Cu5WSi4 (space group No. 123) was studied in BLYP (remark: doubtful), where its electronic density of states near the Fermi level (within about 0.2 eV) equals 0.528 states/eV per atom.
Zr2BiN (space group P63/mmc) was studied in AM05, where its electronic density of states near the Fermi level (within about 0.2 eV) equals 0.475 states/eV per atom.
La6GePb2 (space group Amm2) (on the lattice of La6GeSb2) was studied in r²SCAN, where its electronic density of states near the Fermi level (within about 0.2 eV) equals 0.810 states/eV per atom.
Within HSEsol, Pt4Te (space group P-421c) (remark: doubtful: the average over energy may be far from the value at the Fermi level itself, and can even change the other way) is found to have an electronic density of states near the Fermi level (within about 0.2 eV) of 0.357 states/eV per atom.
Within rMS-RPBEl, YbNiIn2 (space group No. 63) is found to have an electronic density of states near the Fermi level (within about 0.2 eV) of 0.433 states/eV per atom.
Zr2Te (space group No. 63) was studied in HSE06, where its electronic density of states near the Fermi level (within about 0.2 eV) equals 0.406 states/eV per atom.
BaRu2SnO6 (space group No. 123) was studied in HSE06, where its electronic density of states near the Fermi level (within about 0.2 eV) equals 0.127 states/eV per atom, its spin polarisation in the vicinity of the Fermi level equals -97.87 % and its maximum local spin moment equals 1.368 μ_B.
Fe3Co2Ni (space group C2/m) (at 9 GPa) was studied in r²SCAN, where its electronic density of states near the Fermi level (within about 0.2 eV) equals 0.734 states/eV per atom, its spin polarisation in the vicinity of the Fermi level equals -66.56 % and its maximum local spin moment equals 2.719 μ_B.
TaNb2Cr2N5 (space group No. 44) (at 15 GPa) was studied in r²SCAN+rVV10, where its electronic density of states near the Fermi level (within about 0.2 eV) equals 0.382 states/eV per atom, its spin polarisation in the vicinity of the Fermi level equals -0.65 % and its maximum local spin moment equals 2.436 μ_B.
Al3N2As (space group No. 119) (+0.75% biaxial strain in the (001) plane) was studied in LDA, where its electronic density of states near the Fermi level (within about 0.2 eV) equals 0.063 states/eV per atom.
NbC (space group No. 187) (+1.6% uniaxial strain along [0001], other dimensions held) was studied in BEEF-vdW, where its electronic density of states near the Fermi level (within about 0.2 eV) equals 0.863 states/eV per atom, its Fermi velocity averaged over the Fermi surface equals 3.503 10⁵ m/s, its E(ε) − E(0) equals 5.845 meV atom⁻¹ and its uniaxial tensile stress (negative in compression) equals 10.19 GPa.
BaAg2PbSSe3 (space group Cm) was studied in r²SCAN-L, where its electronic density of states near the Fermi level (within about 0.2 eV) equals 0.583 states/eV per atom.
Within OFR2, TiPd (space group P4/nmm) (on the lattice of TiAg) is found to have an electronic density of states near the Fermi level (within about 0.2 eV) of 0.947 states/eV per atom and a Fermi velocity averaged over the Fermi surface of 2.645 10⁵ m/s.
La2HfSn2 (space group Immm) was studied in r²SCAN+D3(BJ)-ATM, where its electronic density of states near the Fermi level (within about 0.2 eV) equals 0.723 states/eV per atom.
Within r²SCAN, Ba3Cu2O5 (space group No. 71) is found to have an electronic density of states near the Fermi level (within about 0.2 eV) of 0.210 states/eV per atom.
Within optB86b-vdW, TiRu7 (space group No. 225) is found to have an electronic density of states near the Fermi level (within about 0.2 eV) of 1.103 states/eV per atom.